Ti2MoZn (Fm-3m, cubic) by vdW-DF2 -> lowest zone-center optical phonon frequency (negative if imaginary) 159.4 cm⁻¹
HfTeSe (C2/m, monoclinic), +1.5% biaxial strain in the (100) plane by rVV10 -> average volume per atom 29.4 Å³ per atom